Calculated properties

DFT (LDA) predicts that S substituting for P (site 2 of 3) in Ga2BP3 in Cc (1 in 18) (remark: doubtful) has a ΔE_sub of 0.35 eV.
DFT (PBEsol) gives a scandium-on-zirconium substitution (site 2 of 3) in HfZr3CN3 in R3m (1 of 12 replaced) (remark: doubtful: it includes the strain energy of another functional's geometry) a ΔE_sub of -0.11 eV.